* C16H28CuN2O2 [C2/c, monoclinic], biaxially strained by -0.75% in the (100) plane: PBEsol+SOC largest atomic spin magnetic moment 0.520 μB, largest orbital moment magnitude on any atom 0.084 μB
* Zr2Ru3IrSi2Ge [Amm2, orthorhombic]: HSE06 (remark: doubtful: the average over energy may be far from the value at the Fermi level itself, and can even change the other way) density of electronic states g(E) within roughly 0.2 eV on either side of the Fermi level 0.302 states/eV per atom
* high-pressure clinoenstatite (MgSiO3) [C2/c, monoclinic], +1.8% shear, axes [001] and [010]: SCAN0 theoretical VBM–CBM gap 7.82 eV [expt.: unstrained MgSiO3 (enstatite, Pbca): band gap 8.8 eV (300 K, normal-incidence specular reflectance)]
* TiTa [Pmmn, orthorhombic]: HSE06 volume 17.7 Å³/atom